Calculated properties

Q: What does HSE06+D3(BJ) give for monoclinic BiSb3Se6 [Pm] (remark: doubtful: it includes the strain energy of another functional's geometry)?
A: The mixing enthalpy with respect to R-3m Bi2Se3 and R-3m Sb2Se3 is 0.228 meV per atom.

Q: What does r²SCAN+D3(BJ)-ATM+SOC give for monoclinic BiSbSe3 [P2/m]?
A: The mixing enthalpy with respect to R-3m Bi2Se3 and R-3m Sb2Se3 is 0.572 meV per atom.